At the r2SCAN+rVV10 level, Ba2RhPdBi4 (space group Amm2) shows an average volume of barium atoms by Bader partitioning of 28.8 Å3, an average volume of rhodium atoms by Bader partitioning of 23.3 Å3, an average volume of palladium atoms by Bader partitioning of 23.6 Å3 and an average volume of bismuth atoms by Bader partitioning of 33.9 Å3.
At the r2SCAN+rVV10 level, monoclinic YAu2Te3 (space group C2/m) shows an average volume of yttrium atoms by Bader partitioning of 15.5 Å3, an average volume of gold atoms by Bader partitioning of 25.1 Å3 and an average volume of tellurium atoms by Bader partitioning of 35.2 Å3.
According to r2SCAN meta-GGA, AcSi3N5 (space group P212121) has an average volume of actinium atoms by Bader partitioning of 21.9 Å3, an average volume of silicon atoms by Bader partitioning of 3.2 Å3 and an average volume of nitrogen atoms by Bader partitioning of 15.8 Å3.
At the r2SCAN+rVV10 level, monoclinic PbIBr2 (space group C2/m) shows an average volume of lead atoms by Bader partitioning of 25.0 Å3, an average volume of iodine atoms by Bader partitioning of 45.5 Å3 and an average volume of bromine atoms by Bader partitioning of 37.9 Å3.